compound, symmetry, functional, remark, lowest optical phonon at the zone centre (negative if imaginary) [cm⁻¹]
VAu, P4/nmm, N12, doubtful, 101.8
LaTi2Ir2, I4/mmm, HSE06, -, 95.79